Computed values

Formula & Space group & Functional & Remark & Formation energy [eV/atom] & lab value \\
\hline
OsFeP2 & P21/m & DFT (PBEsol) & - & -0.5 & - \\
Al2 Co1 Cu1 Ru2 Ti2 & P-4m2, tetragonal & PET-OMat-S (machine-learned potential) & - & -0.6 & - \\
SrAg2Ga3 & P6/mmm & TPSS & - & -0.3 & - \\
Ge1 Ni1 V1 & I4/mmm, tetragonal & WC & doubtful: it includes the strain energy of another functional's geometry & -0.2 & - \\
In2 O1 Ti6 & Fm-3m, cubic & SCAN & - & -0.9 & - \\
Ca1 O2 & I4/mmm, tetragonal & r2SCAN meta-GGA & - & -2.1 & formation enthalpy -659.4 kJ/mol (298 K) \\
Sb2 Te3 & R-3c, rhombohedral & DFT (PBEsol) & - & 0.0 & Sb2 Te3 (rhombohedral, R-3m): formation enthalpy -56.5 kJ/mol, or -0.117 eV/atom (298 K) \\
Fe1 Pb1 Ti1 & P63/mmc, hexagonal & DFT (PBEsol) & not the ground state & 0.1 & - \\
Nb2Mn3Al & Cmmm & DFT (PBEsol) & - & -0.2 & - \\
Co4 Ga3 Mg1 & P4/mmm, tetragonal & HSE06 hybrid DFT & - & 0.0 & - \\
Ba4Rh2AuZn & P-6m2 & vdW-DF3-opt1 & - & -0.3 & - \\
Co1 O6 Sr2 W1 & Fm-3m, cubic & r2SCAN meta-GGA & - & -2.6 & - \\
Al1 Ge1 Hf1 & Cmcm, orthorhombic & SOGGA & - & -0.5 & - \\
NiAs-type IrSn & - & DFT (PBEsol) & - & -0.2 & - \\
Sn7Pb6Si & R3m & DFT (PBEsol) & - & 0.2 & - \\
Al3 Au1 Hf3 Rh2 & P-62m, hexagonal & SevenNet-0 (machine-learned potential) & doubtful: it relaxed to a cell whose proportions differ from the given one's by over 8% & -0.8 & - \\
Au2 Ba1 P2 & I4/mmm, tetragonal & PET-OMat-S (machine-learned potential) & - & -0.5 & - \\
Pt1 Ta2 Te6 & C2/m, monoclinic & rev-vdW-DF2 & - & -0.3 & - \\
Au1 Ba4 Li3 Pd4 Zn4 & R3m, rhombohedral & HSE06 hybrid DFT & - & -0.5 & - \\
Mo1 Nb1 & R-3m, rhombohedral & DFT-LDA & - & 0.3 & - \\
Co2 Ge1 Mn4 Si1 & P-4m2, tetragonal & DFT-LDA & doubtful: it includes the strain energy of another functional's geometry & -0.2 & - \\
Pt2CoAl2 & I4/mmm & r2SCAN+rVV10 & - & -0.6 & - \\
C4 S6 & P21/c, monoclinic & DFT (PBEsol) & doubtful: it includes the strain energy of another functional's geometry & 0.3 & - \\
MnFe5Ga2 & I4/mmm & DFT (PBEsol) & - & -0.1 & - \\
pyrochlore Ca2Ta2O7 & - & DFT (PBEsol) & - & -3.1 & - \\
Co3 Nb3 Pt2 & Pmm2, orthorhombic & DFT (PBEsol) & - & -0.2 & - \\
Ba2 Bi1 Hf1 O6 & R-3, rhombohedral & SevenNet-l3i5 (machine-learned potential) & - & -2.6 & - \\
Fe2 Ni7 & P-62m, hexagonal & optPBE-vdW & doubtful: it includes the strain energy of another functional's geometry & 0.0 & - \\
Ba3 Mo1 O6 & C2/m, monoclinic & DFT (PBEsol) & - & -2.7 & - \\
Ga3N2As & R3 & r2SCAN meta-GGA & - & -0.3 & - \\
BaSrRhH5 & Imm2 & DFT (PBEsol) & - & -0.6 & - \\
InZr4TiN4 & Cm & PET-OMAD-S (machine-learned potential) & - & -1.0 & - \\